Computed values

## rhombohedral lanthanum cobaltite in R-3c
DFT-HSE06 results
calculated smallest valence-to-conduction band separation at the same k-point: 2.70 eV
observed: band gap = 0.8 eV (perovskite, approximate value)

## tetragonal titanium molybdenum antimonide (TiMoSb) in I4/mmm, (001) slab
DFT-r2SCAN results
Ead (intact H2O, r2SCAN): -0.82 eV

## rhombohedral manganese(III) oxide in R-3
DFT-r2SCAN results
magnetic moment: 0.00 μB/atom

## triclinic LiAg4Cd7In4Se15I(-111) in P1
DFT-r2SCAN results
surface energy σ: 0.37 J m-2

## natisite-type Li2TiGeO5
DFT-r2SCAN results
mass density: 3.69 g/cc
energy above the convex hull of competing phases: 1 meV atom⁻¹
cohesive energy (E_coh): 5.41 eV/atom

## Ba2SrMgTa2O9 in P3m1
DFT-HSE06 results
calculated bandgap energy: 4.87 eV

## trigonal Sc-Zr-Bi compound ScZrBi2(10-10) in P-3m1
RPBE results
ΔE_N (RPBE): -0.86 eV

## tetragonal copper titanium ruthenium oxide (CuTiRuO6) in P4_2nm
DFT-r2SCAN results
maximum local moment m_max: 1.35 Bohr magnetons
μ_0M_s: 0.13 T
abs(P(EF)): 100 %

## hexagonal hafnium indium carbide (Hf2In2C) in P6_3/mmc
DFT-r2SCAN results
magnetic moment: 0.00 μB/atom

## triclinic NaLi2Ga4SbTe6 in P1
DFT-r2SCAN results
formation energy from the elements: -0.64 eV/atom

## rhombohedral silicon sesquioxide in R-3
r2SCAN+rVV10 results
formation energy from the elements: -2.56 eV/atom

## cubic barium stannate
r2SCAN+rVV10 results
formation energy from the elements: -2.56 eV/atom

## RbCaAgSnO4 in P21/m, (11-2) surface
DFT-r2SCAN results
IP: 4.01 eV

## Na2HgGeS4 in I-4
DFT-r2SCAN results
formation energy from the elements: -0.79 eV/atom

## monoclinic BiO(AsO4) in C2/c
r2SCAN+rVV10 results
magnetic moment: 0.00 μB/atom

## cubic Ba2CaPoO6 in Fm-3m, no spin
r2SCANh results
calculated smallest valence-to-conduction band separation at the same k-point: 3.29 eV
mass density: 6.56 g/cc